## scheelite-type LiLuF4
r²SCAN results
calculated density: 6.24 g/cm^3
energy relative to the most stable decomposition products: -23 meV atom⁻¹
cohesive energy: 5.58 eV per atom
experimental value: density = 6.15 g/cm³

## ZrTi2Ni9 (R-3m)
r²SCAN results
calculated density: 8.34 g/cm^3
energy relative to the most stable decomposition products: 21 meV atom⁻¹
cohesive energy: 5.18 eV per atom
total DOS at the Fermi energy: 0.23 per eV per atom

## BiSc3O4Cl4 (#99)
r²SCAN+rVV10 results
calculated density: 4.56 g/cm^3
cohesive energy: 5.43 eV per atom

## Ca5Pd2N6 (#139)
PBE results
calculated density: 4.12 g/cm^3
energy relative to the most stable decomposition products: 112 meV atom⁻¹
cohesive energy: 4.22 eV per atom
total DOS at the Fermi energy: 0.61 per eV per atom

## Fe4Co3Ga (#166)
r²SCAN results
calculated density: 8.42 g/cm^3
energy relative to the most stable decomposition products: 40 meV atom⁻¹
cohesive energy: 4.63 eV per atom
total DOS at the Fermi energy: 0.29 per eV per atom

## NiVOF5 (#2)
r²SCAN+U+rVV10 results
calculated density: 4.00 g/cm^3
energy relative to the most stable decomposition products: -11 meV atom⁻¹

## PbTaO4 (#194)
r²SCAN+rVV10 results
calculated density: 10.19 g/cm^3
energy relative to the most stable decomposition products: 313 meV atom⁻¹
cohesive energy: 5.86 eV per atom
total DOS at the Fermi energy: 0.51 per eV per atom

## ullmannite-type BiIrSe
r²SCAN+D4 results
calculated density: 12.62 g/cm^3
energy relative to the most stable decomposition products: -84 meV atom⁻¹
experimental value: density = 12.82 g/cm³ (pyrite type, 298 K, ordered, X-ray density)

## TiTaNi6 (#25)
r²SCAN results
calculated density: 10.28 g/cm^3
energy relative to the most stable decomposition products: 30 meV atom⁻¹
cohesive energy: 5.44 eV per atom
total DOS at the Fermi energy: 0.62 per eV per atom

## CsBaLaWO6 (#146)
r²SCAN results
calculated density: 7.02 g/cm^3
energy relative to the most stable decomposition products: 64 meV atom⁻¹
cohesive energy: 6.03 eV per atom

## CsCu2Br3 (Cmcm)
r²SCAN results
calculated density: 4.71 g/cm^3
energy relative to the most stable decomposition products: -17 meV atom⁻¹
cohesive energy: 3.02 eV per atom

## Mn2O2(SeO3) (#11)
r²SCAN+U+rVV10 results
calculated density: 4.69 g/cm^3